Calculated properties

Crystal & Case & Method & Remark & Result \\
\hline
amorphous Ta$_2$O$_5$ with 4.7 OH/nm² & reaction O-[C5H13O2Si]* + Hf(NMe2)4 → O-Hf(NMe2)3* + [C5H13O2Si]NMe2 (Hf(NMe2)4 = tetrakis(dimethylamido)hafnium) at a full inhibitor layer of trimethoxy(propyl)silane (bound by Si(nPr)(OMe)3 + H* → SiC5H13O2* + CH4O; 1.6 per nm²), less one molecule per cell,, 10 Pa gas pressure, 1.27 nm² cell & transition-state theory on optB88-vdW//r2SCAN+rVV10 & not checked against measurements; from a constrained structure, not a true saddle; one patch of a glass that a learned potential made; other bonds change too; the slab has a lower form; with estimated vibrations & log10 of the net rate per site in s⁻¹, ignoring competing reactions (150 °C) -14.0; log10 of the net rate per site in s⁻¹, ignoring competing reactions (250 °C) -12.6; log10 of the net rate per site in s⁻¹, ignoring competing reactions (350 °C) -11.7 \\
clean Ru(0001) surface & reaction Ta(NMe2)5 → Ta(NMe2)4* + NMe2* (Ta(NMe2)5 = pentakis(dimethylamido)tantalum) at a full inhibitor layer of butanethiol (bound by BuSH → C4H9S* + ½ H2; 5.7 per nm²), 10 Pa gas pressure, 1.57 nm² cell & transition-state theory on r2SCAN+rVV10 & not checked against measurements; a surface atom is drawn up, over an unknown barrier; from a constrained structure, not a true saddle; the final products' energy is unknown; the top may be a constrained point on the way into the layer; with estimated vibrations & log10 of the net rate per site in s⁻¹, ignoring competing reactions (150 °C) -82.1; log10 of the net rate per site in s⁻¹, ignoring competing reactions (250 °C) -67.7; log10 of the net rate per site in s⁻¹, ignoring competing reactions (350 °C) -57.8 \\
amorphous SiO$_2$ with 4.1 OH/nm² & reaction O-H* + GaMe3 → O-GaMe2* + CH4 (GaMe3 = trimethylgallium), 10 Pa gas pressure, 1.45 nm² cell & transition-state theory on ωB97M-V//r2SCAN+rVV10 & r2SCAN+rVV10 missed its lab check on sticking probabilities; one patch of a glass that a learned potential made; the slab has a lower form & log10 of the net rate per site in s⁻¹, ignoring competing reactions (150 °C) 1.7; log10 of the net rate per site in s⁻¹, ignoring competing reactions (250 °C) 1.2; log10 of the net rate per site in s⁻¹, ignoring competing reactions (350 °C) 0.8; log10 of the net rate per site in s⁻¹, ignoring competing reactions (450 °C) 0.6 \\
(0001) face of AlN with NH$_2$ on three quarters of the surface aluminum atoms and NH$_3$ on the remainder, after MoO$_2$Cl$_2$ converts one N-H* site to N-MoO$_2$Cl* with loss of HCl & reaction MoO2Cl* + H2 → MoHO2* + HCl, 10 Pa gas pressure, 1.00 nm² cell & transition-state theory on HSE06-D3(BJ)//r2SCAN+rVV10 & not checked against measurements; the adsorbed by-product has given its proton to another atom; the polar slab has an unscreened field; the precursor's own reaction is doubtful; the reference surface relaxed to a lower form & log10 of the net rate per site in s⁻¹, ignoring competing reactions (150 °C) -15.2; log10 of the net rate per site in s⁻¹, ignoring competing reactions (250 °C) -11.9; log10 of the net rate per site in s⁻¹, ignoring competing reactions (350 °C) -9.7; log10 of the net rate per site in s⁻¹, ignoring competing reactions (450 °C) -8.1 \\
clean Mo(110) surface & reaction [C4H10N]* + MoO2Cl2 → Cl* + [C4H10N]MoO2Cl* at a full inhibitor layer of butylamine (bound by BuNH2 → C4H10N* + ½ H2; 5.9 per nm²), 10 Pa gas pressure, 1.54 nm² cell & transition-state theory on rev-vdW-DF2//r2SCAN+rVV10 & not checked against measurements; from a constrained structure, not a true saddle; other bonds change too; the adsorbed precursor is ionized, so this holds only at about one per cell; the top may be a constrained point on the way into the layer; with estimated vibrations & log10 of the net rate per site in s⁻¹, ignoring competing reactions (250 °C) -21.8; log10 of the net rate per site in s⁻¹, ignoring competing reactions (400 °C) -17.0; log10 of the net rate per site in s⁻¹, ignoring competing reactions (550 °C) -14.0 \\
bare amorphous HfO$_2$ substrate & reaction BuSH → SBu* + H* (by S-H scission; BuSH = butanethiol), 10 Pa gas pressure, 1.19 nm² cell & transition-state theory on ωB97M-V//r2SCAN+rVV10 & r2SCAN+rVV10 missed its lab check on sticking probabilities; no saddle was found; one patch of a glass that a learned potential made; the product can fall back, so it assumes a further step that takes 1 s & log10 of the net rate per site in s⁻¹, ignoring competing reactions (150 °C) 4.4; log10 of the net rate per site in s⁻¹, ignoring competing reactions (250 °C) 4.4; log10 of the net rate per site in s⁻¹, ignoring competing reactions (350 °C) 3.7; log10 of the net rate per site in s⁻¹, ignoring competing reactions (450 °C) 1.4 \\
amorphous Si$_3$N$_4$ surface with 4.3 NH$_2$ nm⁻² and 4.3 NH nm⁻² & reaction N-H* + Ru(C6H6)(chd) → N-Ru(chd)(C6H6·H)* (Ru(C6H6)(chd) = (benzene)(1,3-cyclohexadiene)ruthenium), 10 Pa gas pressure, 1.16 nm² cell & transition-state theory on rev-vdW-DF2//r2SCAN+rVV10 & this method missed its lab check on sticking probabilities; a lower path may exist; its edge-sharing tetrahedra may be unusually reactive; one patch of a glass that a learned potential made; the product can fall back, so it assumes a further step that takes 1 s; the slab has a lower form; with estimated vibrations & log10 of the net rate per site in s⁻¹, ignoring competing reactions (150 °C) -23.8; log10 of the net rate per site in s⁻¹, ignoring competing reactions (250 °C) -22.2; log10 of the net rate per site in s⁻¹, ignoring competing reactions (350 °C) -21.1; log10 of the net rate per site in s⁻¹, ignoring competing reactions (450 °C) -20.3 \\
model native oxide of Mo: a-MoO$_3$, 4.1 OH nm⁻² & reaction O-[C3H9Si]* + HfCl4 → O-HfCl3* + [C3H9Si]Cl at a full inhibitor layer of (dimethylamino)trimethylsilane (bound by SiMe3(NMe2) + H* → SiC3H9* + C2H7N; 2.7 per nm²), less one molecule per cell,, 10 Pa gas pressure, 1.46 nm² cell & transition-state theory on rev-vdW-DF2//r2SCAN+rVV10 & not checked against measurements; one patch of a glass that a learned potential made; with estimated vibrations & log10 of the net rate per site in s⁻¹, ignoring competing reactions (150 °C) -9.1; log10 of the net rate per site in s⁻¹, ignoring competing reactions (250 °C) -7.4; log10 of the net rate per site in s⁻¹, ignoring competing reactions (350 °C) -6.2 \\
bare W(110) & reaction Hf(OiPr)4 → Hf(OiPr)3* + OiPr* (Hf(OiPr)4 = tetraisopropoxohafnium) at a full inhibitor layer of acetic acid (bound by AcOH → C2H3O2* + ½ H2; 7.4 per nm²), less one molecule per cell,, 1.48 nm² cell, gas at 10 Pa & transition-state theory on rev-vdW-DF2//r2SCAN+rVV10 & not checked against measurements; a higher saddle may lie on the way; the inhibitors move aside, over an unknown barrier; the product can fall back, so it assumes a further step that takes 1 s; with estimated vibrations & log10 of the net rate per site in s⁻¹, ignoring competing reactions (150 °C) -45.1; log10 of the net rate per site in s⁻¹, ignoring competing reactions (250 °C) -37.6; log10 of the net rate per site in s⁻¹, ignoring competing reactions (350 °C) -33.4 \\
bare Cu(111) & reaction HfCp(OMe)3 → C8H13HfO3* + H* (by C-H scission; HfCp(OMe)3 = (cyclopentadienyl)trimethoxohafnium), 0.88 nm² cell, gas at 10 Pa & transition-state theory on r2SCAN+rVV10 & this method missed its lab check on sticking probabilities; assumes that the H is carried off; crowded by its periodic images; with estimated vibrations & log10 of the net rate per site in s⁻¹, ignoring competing reactions (150 °C) -1.9; log10 of the net rate per site in s⁻¹, ignoring competing reactions (250 °C) -2.3; log10 of the net rate per site in s⁻¹, ignoring competing reactions (350 °C) -2.5; log10 of the net rate per site in s⁻¹, ignoring competing reactions (450 °C) -2.7 \\
pristine TiN(100) & reaction [C6H6N]* + RuCp2 → C5H5* + [C6H6N]Ru(C5H5) (RuCp2 = bis(cyclopentadienyl)ruthenium) at a full inhibitor layer of aniline (bound by aniline → C6H6N* + ½ H2; 4.5 per nm²), 10 Pa gas pressure, 1.78 nm² cell & transition-state theory on optB88-vdW//r2SCAN+rVV10 & not checked against measurements; from a constrained structure, not a true saddle; its electronic state is in doubt; the final products' energy is unknown; with estimated vibrations & log10 of the net rate per site in s⁻¹, ignoring competing reactions (150 °C) -50.8; log10 of the net rate per site in s⁻¹, ignoring competing reactions (250 °C) -41.0; log10 of the net rate per site in s⁻¹, ignoring competing reactions (350 °C) -34.4 \\
amorphous Al$_2$O$_3$ with 7.2 OH/nm² & reaction O-H* + Ru(EtCp)2 → O-Ru(EtCp)* + EtCpH (Ru(EtCp)2 = bis(ethylcyclopentadienyl)ruthenium) at a full inhibitor layer of aniline (bound by aniline + OH* → C6H6N* + H2O; 4.5 per nm²), 10 Pa gas pressure, 1.11 nm² cell & transition-state theory on optB88-vdW//r2SCAN+rVV10 & not checked against measurements; from a constrained structure, not a true saddle; one patch of a glass that a learned potential made; the final products' energy is unknown; the slab has a lower form; with estimated vibrations & log10 of the net rate per site in s⁻¹, ignoring competing reactions (150 °C) -101.9; log10 of the net rate per site in s⁻¹, ignoring competing reactions (250 °C) -82.9; log10 of the net rate per site in s⁻¹, ignoring competing reactions (350 °C) -70.0 \\
clean Pt(111) surface & reaction MoO2Cl2 → MoO2Cl* + Cl* at a full inhibitor layer of 3-hexyne (bound by hexyne → C6H9* + ½ H2; 3.0 per nm²), less one molecule per cell,, 10 Pa gas pressure, 1.67 nm² cell & transition-state theory on optB88-vdW//r2SCAN+rVV10 & not checked against measurements; from a constrained structure, not a true saddle; the product can fall back, so it assumes a further step that takes 1 s; with estimated vibrations & log10 of the net rate per site in s⁻¹, ignoring competing reactions (250 °C) -2.2; log10 of the net rate per site in s⁻¹, ignoring competing reactions (400 °C) -4.6; log10 of the net rate per site in s⁻¹, ignoring competing reactions (550 °C) -6.1 \\
hydroxylated monoclinic ZrO2(-111), with 4.5 bridging OH per nm² & reaction [C4H9S]* + Ru(EtCp)2 → EtCp* + [C4H9S]Ru(EtCp)* (Ru(EtCp)2 = bis(ethylcyclopentadienyl)ruthenium) at a full inhibitor layer of butanethiol (bound by BuSH + OH* → C4H9S* + H2O; 3.0 per nm²), less one molecule per cell,, 1.33 nm² cell, gas at 10 Pa & transition-state theory on ωB97M-V//r2SCAN+rVV10 & not checked against measurements; from a constrained structure, not a true saddle; the product can fall back, so it assumes a further step that takes 1 s; the separated products may be too high; with estimated vibrations & log10 of the net rate per site in s⁻¹, ignoring competing reactions (150 °C) -25.8; log10 of the net rate per site in s⁻¹, ignoring competing reactions (250 °C) -23.7; log10 of the net rate per site in s⁻¹, ignoring competing reactions (350 °C) -22.3 \\
H-terminated Si(100)-(2×1), one H per surface dimer atom & reaction Si-H* + HfCpCl3 → Si-Cl* + HfH(C5H5)Cl2 (HfCpCl3 = trichloro(cyclopentadienyl)hafnium), 10 Pa gas pressure, 1.18 nm² cell & transition-state theory on optB88-vdW//r2SCAN+rVV10 & r2SCAN+rVV10 missed its lab check on sticking probabilities & log10 of the net rate per site in s⁻¹, ignoring competing reactions (150 °C) -9.0; log10 of the net rate per site in s⁻¹, ignoring competing reactions (250 °C) -7.7; log10 of the net rate per site in s⁻¹, ignoring competing reactions (350 °C) -6.7; log10 of the net rate per site in s⁻¹, ignoring competing reactions (450 °C) -6.0 \\
amorphous TiO2 with 4.1 OH per nm² & reaction O-H* + MoO2Cl2 → O-MoO2Cl* + HCl, 1.46 nm² cell, gas at 10 Pa & transition-state theory on ωB97M-V//r2SCAN+rVV10 & r2SCAN+rVV10 missed its lab check on sticking probabilities; a higher saddle may lie on the way; one patch of a glass that a learned potential made & log10 of the net rate per site in s⁻¹, ignoring competing reactions (150 °C) 4.3; log10 of the net rate per site in s⁻¹, ignoring competing reactions (250 °C) 4.2; log10 of the net rate per site in s⁻¹, ignoring competing reactions (350 °C) 4.2; log10 of the net rate per site in s⁻¹, ignoring competing reactions (450 °C) 4.0 \\
clean Co(0001) surface & reaction [C2H5O]* + Hf(NMe2)4 → NMe2* + [C2H5O]Hf(NMe2)3 (Hf(NMe2)4 = tetrakis(dimethylamido)hafnium) at a full inhibitor layer of ethanol (bound by EtOH → C2H5O* + ½ H2; 5.4 per nm²), less one molecule per cell,, 10 Pa gas pressure, 1.47 nm² cell & transition-state theory on optB88-vdW//r2SCAN+rVV10 & not checked against measurements; an unconfirmed saddle; the reference layer relaxed to a lower form; with estimated vibrations & log10 of the net rate per site in s⁻¹, ignoring competing reactions (150 °C) -16.4; log10 of the net rate per site in s⁻¹, ignoring competing reactions (250 °C) -14.3; log10 of the net rate per site in s⁻¹, ignoring competing reactions (350 °C) -12.9 \\